r²SCAN gives Y₄Ru₃Zn (space group P4/mmm) a real permittivity ε′ at 633 nm of -2.3 and an optical dielectric constant (imaginary part, 633 nm) of 17. r²SCAN predicts that Ti₄SnC₂Se (space group P6̄m2) has a calculated band gap including spin-orbit coupling of 0.00 eV. r2SCAN+U predicts that K₂MnIn₂O₆ (space group C2/m) has a number of 3p electrons per potassium atom in filled states of 5.9, a normalized first moment of the occupied K 3p projected density of states about the VBM of -12.18 eV, a number of 3d electrons per manganese atom in filled states of 4.8, a normalized first moment of the occupied Mn 3d projected density of states about the VBM of -3.44 eV, a number of 5s electrons per indium atom in filled states of 0.6 and a normalized first moment of the occupied In 5s projected density of states about the VBM of -4.33 eV. HSE06 gives C₁₀H₁₈O₆ (space group P2₁/c) a calculated band gap of 6.73 eV. r²SCAN gives BaPd₅As₃ (space group Cmcm) a Ba 5d PDOS at E_F (states/eV/Ba atom) of 0.29, a Pd 4d PDOS at E_F (states/eV/Pd atom) of 0.30, an As 4s PDOS at E_F (states/eV/As atom) of 0.029 and an As 4p PDOS at E_F (states/eV/As atom) of 0.45. r²SCAN predicts that Sc2MgCrC (space group P4/mmm) has a Cr–C nearest-neighbor distance of 1.97 Å, a Sc–C nearest-neighbor distance of 2.34 Å and a Sc–Mg nearest-neighbor distance of 3.05 Å. r²SCAN gives NbFeOsGa (space group F4̄3m) an average volume per atom of 14.4 Å³/atom. r2SCAN+rVV10 gives CuCd₂Cl₆ (space group C2/m) an electron effective mass of 2.30 m_0.